Computed values

Formula, Symmetry, System, Method, Remark, Result
reaction Ru(Me-amd)* → Ru* + Me-amd* on Ru(10-15), -, "Me-amd: N,N'-dimethylacetamidinate", optB88-vdW//rev-vdW-DF2, this method puts whole depositions too far uphill, reaction energy for separately adsorbed reactants and products -0.17 eV
N at the Cu(111)/TaN(0001) coincidence interface with Ta-terminated WC-type TaN, -, "most stable interstitial site, one solute atom per 0.66 nm², matched at 4:3 surface cells, rotated by 30°, TaN strained by -0.6% and -0.6%", r2SCAN, "not checked against measurements; an idealized interface, with no sites tried inside the TaN", E_seg relative to an interstitial site in bulk Cu (negative if bound) -2.77 eV
the aqueous cleavage of the Si-C bond of Si(OH)2F-CH2SiH3 (a cluster model of SiC or SiCO) by HF, -, "3 further explicit waters, etchant at 1 mol/L, direct path with no adduct", ωB97M-V/SMD//B3LYP-D4, this method missed its lab check, Gibbs free energy barrier at 25 °C (largest rise from the reactants or any preceding minimum) 152.7 kJ mol⁻¹; log10 of the per-bond transition state theory rate in s⁻¹ at 25 °C in 1 M etchant -14.0; log10 of the dilute-limit bimolecular TST rate constant per bond in M⁻¹ s⁻¹ at 25 °C -14.0
HfSiO4, I41/amd, interstitial P, r2SCAN with HSE06 band edges, a lower state may be missing; such peaks were too low in GaN, luminescence band maximum for radiative capture of an electron by the defect with charge +2 2.52 eV